Q: What does r²SCAN+rVV10 give for Ge-Ce co-doped m-Hf$_{0.5}$Zr$_{0.5}$O$_{2}$ (P21/c), 3.12 cat% Ge and 3.12 cat% Ce (stress-free, one quasi-random Hf15Zr15GeCeO64 cell)?
A: The unit-cell angle β is 99.0 degrees and the crystal volume per cation-sublattice site is 34.88 Å³.